Simulation summary

MgAuSb (No. 129)
functional: r²SCAN+rVV10
mean atomic volume: 22 Å3/atom

ZnAl8As9 (No. 44)
functional: r2SCAN
mean atomic volume: 23 Å3/atom